{"compound": "fluorite cadmium fluoride (111)", "space_group": "Fm-3m", "system": "15.9 Å film", "method": "revPBE+D3(BJ)", "electron affinity χ [eV]": 5.00, "measured": "CdF2 (fluorite, Fm-3m): electron affinity 4 eV (single crystal, photoemission yield)"}
{"compound": "ReWO6", "space_group": "P4/mmm", "system": "neutral interstitial hydrogen atom (H_i), 32-atom cell, from the pure elements", "method": "r2SCAN", "remark": "doubtful: it includes the strain energy of another functional's geometry", "E_form [eV]": 1.81}
{"compound": "galena (PbS)", "space_group": "Fm-3m", "system": "Te substituting for S, 1 in 16", "method": "SevenNet-0 (machine-learned potential)", "substitution energy [eV]": 0.53}
{"compound": "IrAl3", "space_group": "P63/mmc", "system": "(11-20) surface, 4.3 Å film", "method": "PBE", "WF [eV]": 4.58}